Simulation summary

When a neutral vacant calcium site (next to 3 Ca, 1 In and 12 Rh) in InRh8Ca3 [Cm] (vs. pure elements, 36 atoms/cell) is calculated with BEEF-vdW (remark: doubtful: it includes the strain energy of another functional's geometry), the formation energy is 2.97 eV.

When a Co4HfGe6(001) slab [I-42m] (4.3 Å thick layer) is calculated with DFT (PBEsol), the theoretical band gap is 0.00 eV.